InNi₄Sr₂As₃ (P4̄m2, no. 115) was studied in r²SCAN, where its occupied As 4s band centre relative to EF equals -11.60 eV, its As 4p orbital occupancy per atom equals 4.1 and its occupied As 4p band centre relative to EF equals -3.82 eV.
Within r²SCAN, MgSc₄C₂Sb (P6̄m2, no. 187) is found to have an occupied Sb 5p band centre relative to EF of -3.26 eV.
Y₆P₃Se₂S (C2/m, no. 12) was studied in r²SCAN, where its occupied S 3p band centre relative to EF equals -5.01 eV.
La8IrSe4S3 (R-3m) was studied in r2SCAN+rVV10, where its occupied Se 4p band centre relative to EF equals -4.15 eV, its S 3p orbital occupancy per atom equals 4.5 and its occupied S 3p band centre relative to EF equals -4.53 eV.
NiDy₂As₂ (P6₃/mmc, no. 194) was studied in r²SCAN, where its occupied As 4p band centre relative to EF equals -3.21 eV.
PdCu₂SiS₄ (I4̄2m, no. 121) was studied in r²SCAN, where its occupied S 3p band centre relative to EF equals -4.31 eV.
Within r²SCAN, LaAgAs2 (Pbcm) is found to have an occupied As 4s band centre relative to EF of -10.58 eV, an As 4p orbital occupancy per atom of 3.7 and an occupied As 4p band centre relative to EF of -2.66 eV.
CuLaAs₂ (P4/nmm, no. 129) was studied in r²SCAN, where its occupied As 4s band centre relative to EF equals -10.71 eV, its As 4p orbital occupancy per atom equals 3.7 and its occupied As 4p band centre relative to EF equals -2.86 eV.
Within r2SCAN+rVV10, SnBeAg₂Te₄ (I4̄2m, no. 121) is found to have an occupied Te 5s band centre relative to EF of -11.64 eV, a Te 5p orbital occupancy per atom of 4.4 and an occupied Te 5p band centre relative to EF of -3.02 eV.
SnSbAs (Imm2, no. 44) was studied in r2SCAN+rVV10, where its occupied Sb 5p band centre relative to EF equals -3.41 eV, its As 4s orbital occupancy per atom equals 1.7, its occupied As 4s band centre relative to EF equals -10.91 eV, its As 4p orbital occupancy per atom equals 3.5 and its occupied As 4p band centre relative to EF equals -3.34 eV.
Within r²SCAN, ZnSr₂SbS₅ (Cmc2₁, no. 36) is found to have an occupied S 3p band centre relative to EF of -2.52 eV.
Within r2SCAN+rVV10, La₅SbSe₄ (I4/mmm, no. 139) is found to have an occupied Sb 5p band centre relative to EF of -2.54 eV, a Se 4p orbital occupancy per atom of 4.5 and an occupied Se 4p band centre relative to EF of -4.39 eV.